First-principles data

formula, space group, case, theory, remark, result
CsLi3TaNb3S12, R-3, -, MACE-MPA-0 (machine-learned potential), -, cell volume per atom 21 A^3/atom
IrRh2Al8, P1, "neutral Al monovacancy (site 6 of 8), 33-atom cell", r2SCAN, -, average nearest-neighbor outward relaxation at the defect site -0.115 angstrom; displacement d_max of the most displaced host atom 0.586 angstrom
Zr3Au2In, P4/mmm, "(101) surface, 12.0 Å film", HSEsol, -, vacuum work function 3.9 eV
Hf3Rh3Ni2B, P-62m, "neutral Rh-on-Hf antisite, 27-atom cell, from the pure elements", r2SCAN+rVV10, -, E_form 1.7 eV
FePd5, Cmmm, -, PBEsol, -, DOS within ~0.2 eV of EF 0.931 states/eV per atom; spin polarization ratio near the Fermi energy -34.36 %; Hill shear modulus 73.92 GPa; E_VRH 197.6 GPa; largest local magnetic moment (spin contribution) 3.348 Bohr magnetons; νH 0.336
HfPtSi, Pnma, "substitutional Bi on the Si site, 1 in 8", r2SCAN+D3(BJ)-ATM, doubtful: it includes the strain energy of another functional's geometry, substitutional energy 3.4 eV
K2AgAuTe2, P-6m2, "(11-20) surface, 4.7 Å film", r2SCAN, -, CBM depth below vacuum 2.0 eV
Pt9InSn2, P4/mmm, "neutral Pt on the Sn site, 24-atom cell", r2SCAN, -, DOS within ~0.4 eV of EF 0.767 states/eV per atom